Calculated properties

threefold vacancy beside Nb in HfO2 at Δμ(O) = −1 eV / r²SCAN (Freysoldt) / energy depth of the first captured electron 2.25 eV / first-electron relaxation energy 1.16 eV / effective Hubbard U of the defect 0.356 eV / Eb -0.493 eV